Computed values

Calculations on Ni3PdCo2Fe2 (Pmm2) (+1.5% shear, axes [100] and [010]) with GGA-PBE yield an electronic DOS in a window of about ±0.2 eV centered on the Fermi energy of 0.725 states/eV per atom, a spin polarization P close to the Fermi level of -56.86 % and a largest local spin magnetic moment μ_spin of 2.940 μ_B.

With DFT-LDA, we obtain for NbSiC2 (R3m) an electronic DOS in a window of about ±0.2 eV centered on the Fermi energy of 0.460 states/eV per atom, an average v_F of 3.456 10⁵ m/s, an orientationally averaged unscreened plasma frequency of 3.858 eV, an in-plane Drude plasma frequency of 3.862 eV, an intraband plasma frequency ω_p (E ∥ c) of 3.849 eV and a ⟨ρλ⟩ (orientational average) of 13.63 10⁻¹⁶ Ω m².

Calculations on LiC (P-6m2) with r2SCAN+D3(BJ) yield an electronic DOS in a window of about ±0.2 eV centered on the Fermi energy of 0.299 states/eV per atom and a structural energy difference relative to the Immm form of 1676 meV atom⁻¹.

With LAK, we obtain for Mo3RuPt2Si3 (P3m1) an electronic DOS in a window of about ±0.2 eV centered on the Fermi energy of 0.277 states/eV per atom.